Simulation summary

According to PBEsol, the (001) surface of Nb5In2 (C2/m) (14.7 Å film) has a density of states within about 0.2 eV of the Fermi level of 0.959 states/eV per atom. At the optPBE-vdW level, the (110) surface of Ba1 Ca2 Mg1 (P4mm, #99) (film thickness 11.6 Å) (remark: doubtful) shows a density of states within about 0.2 eV of the Fermi level of 1.401 states/eV per atom.